Simulation summary

rev-vdW-DF2 run on CN(ads) on the mixed Sc–Si termination of ScSi(010) (unit cell edges c < a < b) (remark: the program warned about an electronic state) finished: shortest C–Sc bond length between adsorbate and surface = 2.36 Å, shortest N–Sc bond length between adsorbate and surface = 2.25 Å, d_C–N of the adsorbed species = 1.18 Å